Computed values

crystal & space group & case & theory & calculated band-gap energy [eV] \\
\hline
AgPd5Ca6 & - & (010) slab, about 15 Å thick ({110} on the underlying cubic axes), with La for the outermost Ca & HSE06 & 0.0 \\
BaSr3O8 & Immm & - & HSE06 & 4.4 \\
InAu2SbBi2 & - & (11-20) slab, about 9 Å thick (on the ordered crystal's own axes), with Sn for the outermost In & HSE06 & 0.0 \\
CuYSi & P6_3/mmc & (11-20) surface plane, 4.1 Å film & HSE06 & 0.5 \\
Al4GaAsSb4 & R3m & (11-20) surface plane, 8.6 Å film & HISS & 1.6 \\
RuCrMo2N4 & P-3m1 & (10-10) surface plane, 4.9 Å film & HSE06 & 0.0 \\
Zn2MgTe3 & Cmc2_1 & (1 1 0) surface plane, 12.8 Å film & HSE06 & 2.9 \\
PdCo4 & R-3m & (10-11) surface plane, 8.8 Å film & HSE06 & 0.0 \\